Cu₂Te₂O₅Br₂ (space group P4̄) was studied in r²SCAN+U, where its Br 4p PDOS per atom integrated over occupied states equals 5.5, its mean energy of the filled bromine 4p states measured from the valence band edge equals -1.31 eV, its O 2p PDOS per atom integrated over occupied states equals 5.0 and its mean energy of the filled oxygen 2p states measured from the valence band edge equals -3.58 eV.
TiVAl₂ intermetallic (space group I4/mmm) was studied in r2SCAN, where its Ti 3d PDOS per atom integrated over occupied states equals 3.0, its Ti 3d-band center vs. EF (occupied states) equals -1.63 eV, its V 3d PDOS per atom integrated over occupied states equals 4.0, its V 3d-band center vs. EF (occupied states) equals -1.60 eV, its Al 3p PDOS per atom integrated over occupied states equals 2.4 and its Al 3p-band center vs. EF (occupied states) equals -3.32 eV.
La2PdCu3Al4 (space group P-4m2) was studied in r2SCAN, where its Cu 3d PDOS per atom integrated over occupied states equals 9.7, its Cu 3d-band center vs. EF (occupied states) equals -3.35 eV, its Al 3p PDOS per atom integrated over occupied states equals 2.3 and its Al 3p-band center vs. EF (occupied states) equals -2.53 eV.
Within r²SCAN+rVV10, C₁₈H₁₆S₂ (space group P1̄) is found to have a C 2p PDOS per atom integrated over occupied states of 3.1, a mean energy of the filled carbon 2p states measured from the valence band edge of -6.68 eV, a H 1s PDOS per atom integrated over occupied states of 0.6, a mean energy of the filled hydrogen 1s states measured from the valence band edge of -6.52 eV, a S 3p PDOS per atom integrated over occupied states of 4.0 and a mean energy of the filled sulfur 3p states measured from the valence band edge of -4.86 eV.
Ba₄GeSeBr₂ (space group P2/m) was studied in r²SCAN+rVV10, where its Ba 5p PDOS per atom integrated over occupied states equals 6.0, its Ba 5p-band center vs. EF (occupied states) equals -14.22 eV, its Ge 4s PDOS per atom integrated over occupied states equals 1.7, its Ge 4s-band center vs. EF (occupied states) equals -6.80 eV, its Ge 4p PDOS per atom integrated over occupied states equals 4.5 and its Ge 4p-band center vs. EF (occupied states) equals -0.57 eV.
Within r2SCAN, YPdZn₂ intermetallic (space group Cmcm) is found to have an Y 4d PDOS per atom integrated over occupied states of 2.4, an Y 4d-band center vs. EF (occupied states) of -2.37 eV, a Pd 4d PDOS per atom integrated over occupied states of 9.4, a Pd 4d-band center vs. EF (occupied states) of -3.47 eV, a Zn 3d PDOS per atom integrated over occupied states of 10 and a Zn 3d-band center vs. EF (occupied states) of -7.35 eV.
C₁₅H₁₉NO₂ (space group P1̄) was studied in r²SCAN+rVV10, where its C 2p PDOS per atom integrated over occupied states equals 2.8, its mean energy of the filled carbon 2p states measured from the valence band edge equals -4.45 eV, its H 1s PDOS per atom integrated over occupied states equals 0.7, its mean energy of the filled hydrogen 1s states measured from the valence band edge equals -4.93 eV, its O 2p PDOS per atom integrated over occupied states equals 4.5 and its mean energy of the filled oxygen 2p states measured from the valence band edge equals -3.10 eV.
lanthanum gold carbide (La₂AuC₂) (space group C2/c) was studied in r2SCAN, where its La 5d PDOS per atom integrated over occupied states equals 2.0, its La 5d-band center vs. EF (occupied states) equals -2.75 eV, its La 4f PDOS per atom integrated over occupied states equals 0.2, its La 4f-band center vs. EF (occupied states) equals -2.61 eV, its Au 5d PDOS per atom integrated over occupied states equals 9.6 and its Au 5d-band center vs. EF (occupied states) equals -4.68 eV.
Within r2SCAN, CuYPH (space group P4/nmm) is found to have a H 1s PDOS per atom integrated over occupied states of 1.2 and a H 1s-band center vs. EF (occupied states) of -5.17 eV.
Within r2SCAN, Sc4AuGa3 (space group P4/mmm) is found to have a Sc 3d PDOS per atom integrated over occupied states of 1.9, a Sc 3d-band center vs. EF (occupied states) of -2.21 eV, an Au 5d PDOS per atom integrated over occupied states of 9.6, an Au 5d-band center vs. EF (occupied states) of -5.30 eV, a Ga 4s PDOS per atom integrated over occupied states of 1.2 and a Ga 4s-band center vs. EF (occupied states) of -6.82 eV.
Within r²SCAN+U, vanadium fluoride (V₆F₁₃) (space group P1̄) is found to have a V 3d PDOS per atom integrated over occupied states of 3.3, a mean energy of the filled vanadium 3d states measured from the valence band edge of -1.51 eV, a F 2p PDOS per atom integrated over occupied states of 5.7 and a mean energy of the filled fluorine 2p states measured from the valence band edge of -6.67 eV.
Li2ThTe3 (space group C2/m) was studied in r²SCAN+rVV10, where its Th 6d PDOS per atom integrated over occupied states equals 2.4, its Th 5f PDOS per atom integrated over occupied states equals 0.6, its mean energy of the filled thorium 5f states measured from the valence band edge equals -0.89 eV, its Te 5s PDOS per atom integrated over occupied states equals 1.7, its mean energy of the filled tellurium 5s states measured from the valence band edge equals -9.94 eV and its Te 5p PDOS per atom integrated over occupied states equals 4.7.
CoLaB₃O₇ (space group Cmme) was studied in r²SCAN+U, where its B 2p PDOS per atom integrated over occupied states equals 1.0, its mean energy of the filled boron 2p states measured from the valence band edge equals -6.61 eV, its O 2p PDOS per atom integrated over occupied states equals 4.9 and its mean energy of the filled oxygen 2p states measured from the valence band edge equals -4.30 eV.
Within r2SCAN, Y₂InSn₃ intermetallic (space group Cmmm) is found to have an Y 4d PDOS per atom integrated over occupied states of 2.3, an Y 4d-band center vs. EF (occupied states) of -2.25 eV, an In 5s PDOS per atom integrated over occupied states of 1.2, an In 5s-band center vs. EF (occupied states) of -5.42 eV, an In 5p PDOS per atom integrated over occupied states of 1.9 and an In 5p-band center vs. EF (occupied states) of -3.32 eV.
Within r2SCAN, scandium titanium tin carbide (Sc₂TiSnC) (space group P4/mmm) is found to have a Sn 5p PDOS per atom integrated over occupied states of 3.3, a Sn 5p-band center vs. EF (occupied states) of -2.91 eV, a C 2p PDOS per atom integrated over occupied states of 3.5 and a C 2p-band center vs. EF (occupied states) of -3.25 eV.
YSc₃Cu₂ intermetallic (space group Pmc2₁) was studied in r2SCAN, where its Y 4d PDOS per atom integrated over occupied states equals 2.3, its Y 4d-band center vs. EF (occupied states) equals -1.47 eV, its Sc 3d PDOS per atom integrated over occupied states equals 1.8, its Sc 3d-band center vs. EF (occupied states) equals -1.24 eV, its Cu 3d PDOS per atom integrated over occupied states equals 9.7 and its Cu 3d-band center vs. EF (occupied states) equals -3.42 eV.
Within r²SCAN+rVV10, RbCdBr2F (space group P21/m) is found to have a Rb 4p PDOS per atom integrated over occupied states of 6.0, a mean energy of the filled rubidium 4p states measured from the valence band edge of -8.44 eV, a Cd 4d PDOS per atom integrated over occupied states of 10, a mean energy of the filled cadmium 4d states measured from the valence band edge of -6.75 eV, a Br 4p PDOS per atom integrated over occupied states of 5.6 and a mean energy of the filled bromine 4p states measured from the valence band edge of -1.32 eV.
PuIn intermetallic (space group P4/mmm) was studied in r2SCAN, where its Pu 6d PDOS per atom integrated over occupied states equals 2.3, its Pu 6d-band center vs. EF (occupied states) equals -2.14 eV, its Pu 5f PDOS per atom integrated over occupied states equals 5.4, its Pu 5f-band center vs. EF (occupied states) equals -0.85 eV, its In 5s PDOS per atom integrated over occupied states equals 1.0 and its In 5s-band center vs. EF (occupied states) equals -5.38 eV.
Within r²SCAN+U, Ba2MnReO6 (space group Fm-3m) is found to have a Ba 5p PDOS per atom integrated over occupied states of 5.9, a Ba 5p-band center vs. EF (occupied states) of -12.86 eV, a Mn 3d PDOS per atom integrated over occupied states of 5.2, a Mn 3d-band center vs. EF (occupied states) of -3.48 eV, a Re 5d PDOS per atom integrated over occupied states of 4.0 and a Re 5d-band center vs. EF (occupied states) of -6.22 eV.
CrTi6O12 (space group P-1) was studied in r²SCAN+U, where its Cr 3d PDOS per atom integrated over occupied states equals 4.1, its mean energy of the filled chromium 3d states measured from the valence band edge equals -3.85 eV, its Ti 3d PDOS per atom integrated over occupied states equals 2.0, its mean energy of the filled titanium 3d states measured from the valence band edge equals -4.75 eV, its O 2p PDOS per atom integrated over occupied states equals 5.0 and its mean energy of the filled oxygen 2p states measured from the valence band edge equals -5.28 eV.
GdCsSiS₄ (space group P2₁2₁2₁) was studied in r²SCAN+rVV10, where its S 3p PDOS per atom integrated over occupied states equals 4.8 and its mean energy of the filled sulfur 3p states measured from the valence band edge equals -1.75 eV.
titanium gold silicide (Ti₂AuSi₂) (space group P4/mbm) was studied in r2SCAN, where its Ti 3d PDOS per atom integrated over occupied states equals 3.1, its Ti 3d-band center vs. EF (occupied states) equals -2.13 eV, its Au 5d PDOS per atom integrated over occupied states equals 9.5, its Au 5d-band center vs. EF (occupied states) equals -6.13 eV, its Si 3p PDOS per atom integrated over occupied states equals 3.1 and its Si 3p-band center vs. EF (occupied states) equals -4.44 eV.
YSc₄Pd₅ intermetallic (space group P4/mmm) was studied in r2SCAN, where its Y 4d PDOS per atom integrated over occupied states equals 2.0, its Y 4d-band center vs. EF (occupied states) equals -2.35 eV, its Sc 3d PDOS per atom integrated over occupied states equals 1.7, its Sc 3d-band center vs. EF (occupied states) equals -2.46 eV, its Pd 4d PDOS per atom integrated over occupied states equals 9.3 and its Pd 4d-band center vs. EF (occupied states) equals -3.66 eV.
Within r²SCAN+rVV10, francium lanthanum mercury selenide (FrLaHgSe₃) (space group Cmcm) is found to have a La 5d PDOS per atom integrated over occupied states of 1.8, a La 4f PDOS per atom integrated over occupied states of 0.2, a mean energy of the filled lanthanum 4f states measured from the valence band edge of -0.71 eV, a Hg 5d PDOS per atom integrated over occupied states of 9.9, a mean energy of the filled mercury 5d states measured from the valence band edge of -6.37 eV and a Se 4p PDOS per atom integrated over occupied states of 4.9.